Calculated properties

formula; space group; theory; result
Mn5Ni4Be2Sb; P4/mmm; r²SCAN+rVV10; theoretical band gap 0.00 eV
Cr2BeB2; P4/mbm; r²SCAN; net spin moment 0.40 Bohr magnetons per atom
EuPtN; P42/mmc; r²SCAN; "theoretical density 11.24 g/cm3; energy relative to competing phases 20 meV atom⁻¹; crystal binding energy relative to isolated atoms 5.13 eV atom⁻¹; D(EF) 0.55 per eV per atom"
AgRuF7; P21; r²SCAN+rVV10; "largest site-resolved magnetic moment 1.54 μ_B; magnetization 0.00 T; E(lowest non-FM order) − E(FM) -47 meV per magnetic atom"
Lu2InF7; Cmm2; HSE06; "theoretical min. direct gap 5.37 eV; theoretical density 5.84 g/cm3; energy relative to competing phases 9 meV atom⁻¹"
K3Ni6Ge2P4; Cm; PBEsol; thermal pressure coefficient at 300 K (PBEsol) 1.82 MPa/K
cobalt oxyhydroxide (CoO(OH)); Cmc21; HSE06+D3; formation energy -1.23 eV atom⁻¹
LaMn2Ge2; I4/mmm; r²SCAN; formation energy -0.65 eV atom⁻¹
ZrPdZn2; Cmcm; r²SCAN; cell volume per atom 16.4 Å^3/atom
ThNi8BeSi4; I4/mcm; r²SCAN; "theoretical density 8.16 g/cm3; energy relative to competing phases -23 meV atom⁻¹; crystal binding energy relative to isolated atoms 5.34 eV atom⁻¹; D(EF) 0.68 per eV per atom"
Li4SiO4; P-421c; r²SCAN; cell volume per atom 9.2 Å^3/atom
Lu2CdSnO6; Cm; r²SCANh; cell volume per atom 12.9 Å^3/atom